DFT results

Within PBEsol, ordered Sc$_{2}$P$_{0.5}$As$_{0.5}$Bi in P2/m, No. 10 (+5.4% shear strain between [010] and [001]) is found to have a lowest optical phonon frequency at Γ (imaginary shown as negative) of 63.50 1/cm.

Within MACE-MPA-0 (machine-learned potential), LaZrNi4Ga2 in P-6m2 is found to have a lowest optical phonon frequency at Γ (imaginary shown as negative) of 76.09 1/cm.